First-principles data

We ran r²SCAN+U, Reuss's bound at 300 K on sodium ozonide in Imm2 and found that its bulk modulus at room temperature (Reuss average, r2SCAN+U) is 21.5 GPa.

We ran r²SCAN+U+rVV10, Reuss's bound at 300 K on RbMnBr3 in P63cm and found that its bulk modulus at room temperature (Reuss average, r2SCAN+U) is 15.5 GPa.